maleevite (BaSi2B2O8), (100) facet | DFT (r2SCAN) | valence band maximum below the vacuum level: 6.90 eV
tetragonal SrThCu2Ge2N2 (P4mm, No. 99) | DFT (PBEsol) | bulk modulus B: 123 GPa